Calculated properties

r2SCAN + T-matrix and Boltzmann transport gives Nb on Si's site in 4H-SiC (P63mc) (4H polytype, quasi-cubic (k) Si site, neutral, 1 unpaired electron, 1e20 defects/cm³, averaged over directions) (remark: this method missed its lab check; leaves out scattering by the defect's spin or reorientation; rough, as its electronic state depends on the k-points; the force constants are rough) a lattice thermal conductivity at 200 K of 232 W/(m K), a lattice thermal conductivity at 400 K of 118 W/(m K) and a lattice thermal conductivity at 600 K of 83.6 W/(m K).